[r²SCAN+rVV10] adsorbed Pt monomer on Au(111) stretched biaxially by 3%: closest Au separation at the diffusion saddle point (lowest-barrier hop) = 2.54 Å, vertical distance above the clean surface's outermost atom at the saddle of the minimum-barrier hop = 1.62 Å, Bader charge at the transition state of the lowest-barrier hop = -0.16 e, adatom local spin magnetic moment, magnitude, by Hirshfeld analysis at the saddle of the minimum-barrier hop = 0.00 μ_B